Calculated properties

Formula & Symmetry & System & Method & Remark & Result \\
\hline
ZnRu2Nb & Immm & - & HSE03 & - & calculated band gap 0.00 eV \\
W2S3Te & - & Bi substituting for W (next to 5 S and 1 Te) in a sheet, 1 in 12 & DFT (LDA) & doubtful & calculated maximum gap around the Fermi energy 0.384 eV \\
PtVSe4 & - & 2D sheet & DFT-r2SCAN & - & largest atomic spin magnetic moment 1.284 μB \\
Hf2ZrS6 & P-31m & - & rev-vdW-DF2 & - & average volume per atom 22.1 Å³/atom \\
Ag5Cu3 & P-4m2 & neutral Ag vacancy (site 2 of 4), 32-atom cell & DFT-PBEsol & - & average DOS within approximately ±0.4 eV of the Fermi level 0.291 states/eV per atom \\
Hf5C4N & C2/m & - & HISS & - & average DOS within approximately ±0.4 eV of the Fermi level 0.112 states/eV per atom \\
HgCdMgS3 & Imm2 & - & DFT-HSE06 & - & lattice parameter a 4.131 Å; length of lattice vector b 4.132 Å; c 17.34 Å; D_calc 4.866 g/cm^3; nearest-neighbor distance averaged over all atoms 2.504 Å; shortest interatomic distance 2.458 Å \\
ordered Sn0.5Ge0.5SeS & P1 & - & SevenNet-l3i5+D3(BJ) (machine-learned potential) & - & enthalpy of formation -0.33 eV atom⁻¹ \\
AlGaMgSe2STe & P1 & - & DFT-PBEsol & - & GH 18.25 GPa; Hill-averaged Young's modulus 46.78 GPa; highest Γ-point phonon frequency of the simulation cell 409.0 cm⁻¹; energy of mixing ΔE_mix (reference states: MgGaAlSe3Te and MgGaAlS3Te, both in space group P1) 1.489 meV atom⁻¹; VRH Poisson's ratio 0.282; longitudinal acoustic velocity (polycrystalline average) 3.861 km s⁻¹ \\
PdIrSi2(010) & P21/m & 7.0 Å thin film & DFT (LDA) & - & E_vac − EF 5.00 eV \\
BiYLaTe & R3m & - & DFT-HSE06 & - & average DOS within approximately ±0.4 eV of the Fermi level 0.363 states/eV per atom \\
W3NbTa2C6 & Cm & hafnium dopant on a tungsten site (site 2 of 3), 1-in-6 replacement & rSCAN & doubtful: it includes the strain energy of another functional's geometry & energy of substitution 0.23 eV \\
Cd2HgSe3 & I-4m2 & As substituting for Se (next to 4 Cd), 1 in 15 & vdW-DF-cx & doubtful: it includes the strain energy of another functional's geometry & energy of substitution 1.93 eV \\
Ag3AsS4 & Pmn21 & Ge substituting for As, 1 in 4 & DFT (LDA) & - & calculated energy gap between occupied and unoccupied states 0.000 eV \\
Ga3Mg & Pm-3m & - & HSE12s & doubtful & average DOS within approximately ±0.4 eV of the Fermi level 0.343 states/eV per atom \\
A15 Mo3Si & Pm-3n & - & DFT-HSE06 & - & average DOS within approximately ±0.4 eV of the Fermi level 0.397 states/eV per atom \\